Computed values

We ran r2SCAN meta-GGA on zinc blende AlN co-doped with 8.33% Zn and 8.33% Ge on the cation sites (stress-free, Al40Zn4Ge4N48 SQS supercell, one configuration) (remark: not checked against measurements) and found that its E − E_wz is 15.8 meV per formula unit.
When NaCl-type AlN with 12.5% Mg and 12.5% Ge substitution on the cation sublattice (stress-free, Al36Mg6Ge6N48 SQS supercell, one configuration) is calculated with HSE06 on r2SCAN+rVV10 geometries (remark: the same calculation in r2SCAN+rVV10 missed its lab check), the E − E_wz is 321.6 meV per formula unit.
When layered hexagonal Al0.75Sc0.25N co-doped with 2.08 cat% Mg and 2.08 cat% Si, held flat (stress-free, Al34Sc12SiMgN48 SQS supercell, one configuration) is calculated with DFT-LDA (remark: not checked against measurements), the E − E_wz is 67.6 meV per formula unit.
When layered hexagonal (held flat) AlN with Be on 8.33% of the cation sites and Si on 8.33% of the cation sites (stress-free, one quasi-random Al40Be4Si4N48 cell) is calculated with DFT (PBEsol) (remark: not checked against measurements), the E − E_wz is 206.1 meV per formula unit.
When Fe-substituted GaN in the zinc blende structure, with a Fe cation site fraction of 4.17% (stress-free, Ga46Fe2N48 SQS supercell, one configuration) is calculated with r2SCAN meta-GGA (remark: not checked against measurements), the E − E_wz is 13.7 meV per formula unit.
We ran HSE06 on r2SCAN+rVV10 geometries on zinc blende AlN co-doped with 37.5% Mg and 12.5% W on the cation sites (stress-free, Al24Mg18W6N48 SQS supercell, one configuration) (remark: not checked against measurements) and found that its E − E_wz is 3.5 meV per formula unit.
We ran HSE06 on r2SCAN+rVV10 geometries on rock salt GaN with Mg on 12.5% of the cation sites and W on 4.17% of the cation sites (stress-free, one quasi-random Ga40Mg6W2N48 cell) (remark: the same calculation in r2SCAN+rVV10 missed its lab check) and found that its E − E_wz is 681.8 meV per formula unit.
When layered hexagonal (held flat) ZnO with Hf on 2.08% of the cation sites and compensating vacancies on 2.08% of the cation sites (stress-free, one quasi-random Zn46HfO48 cell) is calculated with r2SCAN+rVV10 (remark: not checked against measurements), the E − E_wz is 76.2 meV per formula unit.
We ran r2SCAN meta-GGA on layered hexagonal (held flat) AlN with Li on 12.5% of the cation sites and P on 12.5% of the cation sites (stress-free, one quasi-random Al36Li6P6N48 cell) (remark: not checked against measurements) and found that its E − E_wz is 176.0 meV per formula unit.
When zinc blende AlN co-doped with 25% Ca and 25% Sn on the cation sites (stress-free, Al24Ca12Sn12N48 SQS supercell, one configuration) is calculated with DFT-LDA (remark: not checked against measurements), the E − E_wz is 69.1 meV per formula unit.
When NaCl-type AlN with 4.17% Be and 4.17% Ge substitution on the cation sublattice (stress-free, Al44Be2Ge2N48 SQS supercell, one configuration) is calculated with DFT (PBEsol) (remark: the same calculation in r2SCAN+rVV10 missed its lab check), the E − E_wz is 266.1 meV per formula unit.
We ran DFT-LDA on zinc blende Al0.75Sc0.25N co-doped with 8.33% Zn and 8.33% Ti on the cation sites (stress-free, Al28Sc12Ti4Zn4N48 SQS supercell, one configuration) (remark: not checked against measurements) and found that its E − E_wz is 92.0 meV per formula unit.